Calculated properties

When Li$_2$Mn$_3$O$_7$ (No. 2) is calculated with r2SCAN+U, the calculated band gap is 2.08 eV.

We ran HSE06 hybrid DFT on sodium hexafluorophosphate (NaPF$_6$) (No. 225) and found that its calculated band gap is 9.89 eV.

When N$_3$PSi (No. 4) is calculated with r2SCAN meta-GGA, the calculated band gap is 4.92 eV.

When rubidium trimolybdate (Rb$_2$Mo$_3$O$_{10}$) (No. 15) is calculated with HSE06 hybrid DFT, the calculated band gap is 4.91 eV.

We ran HSE06 hybrid DFT on Sr2TeCl2 (P-3m1) and found that its calculated band gap is 3.88 eV.

We ran HSE06 hybrid DFT on Ba2Si5N8 (Pmn21) and found that its calculated band gap is 4.13 eV. Measurements on it find an optical gap of 3.98 eV (approximate).

When magnesium hafnate (MgHfO$_3$) (No. 161) is calculated with G0W0 with spin-orbit coupling, the calculated band gap is 7.64 eV.

When As$_5$Cu$_6$Sr$_2$ (No. 139) is calculated with r2SCAN meta-GGA, the calculated band gap is 0.00 eV.

We ran r2SCAN meta-GGA on Cu2NiSiO5 (C2/m) and found that its calculated band gap is 1.11 eV.

We ran r2SCAN meta-GGA on Mn2InGe (I4mm) and found that its calculated band gap is 0.00 eV.

We ran GW (G0W0 from r2SCAN) on Ba4Bi2O9 (P63/mmc) and found that its calculated band gap is 3.91 eV.

We ran HSE06 hybrid DFT on Rh2O3 (R-3c) and found that its calculated band gap is 2.53 eV. In experiments on Rh2O3 (R-3c), the optical gap is 1.22 eV (Rh2O3-I, corundum, indirect, weak transition near 830 nm, reflectance).

When Cd$_5$OS$_4$ (No. 4) (start: HSE06) is calculated with GW (G0W0 from HSE06), the calculated band gap is 2.41 eV.

We ran HSE06 hybrid DFT on Ca$_2$CuP$_3$Zn$_2$ (No. 194) and found that its calculated band gap is 0.87 eV.

When I$_2$OSr$_2$ (No. 72) is calculated with HSE06 hybrid DFT, the calculated band gap is 4.42 eV.

When PoSiZr (No. 129) is calculated with HSE06 hybrid DFT, the calculated band gap is 0.00 eV.